crystal, space group, case, functional, remark, "ΔE_rel at q = +1, initial geometry q = 0 [eV]", "S (q = +1, from the q = 0 geometry)", "effective mode energy in charge state +1, one-dimensional +1/0 configuration coordinate [meV]", "ΔE_rel at q = 0, initial geometry q = +1 [eV]", "S (q = 0, from the q = +1 geometry)", "effective mode energy in charge state 0, one-dimensional +1/0 configuration coordinate [meV]"
IGZO, "P2/m, No. 10", "gallium–oxygen divacancy (v_Ga–v_O), cation-ordered structure, O site coordinated by 2 Ga + 2 Zn (mean distance 1.99 Å), total magnetic moment 2 μB for q = +1 and 1 μB for q = 0", DD-r2SCAN, one charge is never the lowest (negative U); such values missed their lab check, 1.08, 36, 25, 1.35, 41, 29